{"compound": "silicon (Si)", "system": "Bi at a substitutional site next to Pt at a substitutional site, charge 0, spin 1/2, about Cs symmetry, nucleus: Pt with 3 Si at 2.31 to 2.33 Å and 1 Bi at 2.65 Å, part of the defect and with the most spin", "method": "PBEsol on HSE06 geometries", "remark": "transition-metal guests' couplings missed their lab check; the ground state is unsure; the orbital term is left out, and may be large", "axial component (A∥ − A_iso)/2 of the ¹⁹⁵Pt hyperfine tensor [MHz]": 95.3}